bare Al(111), Sn atom (in C6H18N3Sn; bonded to 3 N, and to 2 Al of the surface) of reacted Sn(NMe2)4 (split into C6H18N3Sn (on Al) and C2H6N (on Al)), coverage 0.91 per nm² by r²SCAN ΔSCF on r²SCAN+rVV10 geometries (remark: not checked against measurements; other products may be lower) => core-level Sn 3d5/2 binding-energy shift (relative to Sn bonded to 4 N in gaseous Sn(NMe2)4, after adding the adsorbate-free surface's work function) -2.40 eV, initial-state part of the Sn 3d5/2 shift (relative to Sn bonded to 4 N in gaseous Sn(NMe2)4, after adding the adsorbate-free surface's work function) 0.45 eV, final-state (screening) part of the Sn 3d5/2 shift (relative to Sn bonded to 4 N in gaseous Sn(NMe2)4, after adding the adsorbate-free surface's work function) -2.85 eV